Computed values

With r²SCAN+rVV10, we obtain for a bilayer of boron phosphide on WSSe (Se-W-S from the bottom) with its upper layer shifted 7/12 of the cell's long diagonal from AbA Ab stacking (sites lettered from the bottom, anions in capitals, strained to a common lattice, AbA Bc is at 1/3) (remark: not checked against measurements) a relative stacking energy (reference: AbA Bc) of 33.20 meV per unit cell, a distance from the top atomic plane of the lower layer to the bottom atomic plane of the upper layer of 3.606 Å and an electrostatic potential step Δφ across the slab (vacuum above minus below) of -596.5 mV.